HISS+SOC predicts that NbMo2Se2Te4 (P3m1, trigonal) has a density of states within about 0.2 eV of the Fermi level of 0.276 states/eV per atom.
PBE0-1/3 predicts that HfMoWO8 (P3m1) (remark: doubtful: it includes the strain energy of another functional's geometry) has an energy of mixing from HfW2O8 and HfMo2O8 in the P-3m1 structure of 0.240 meV/atom.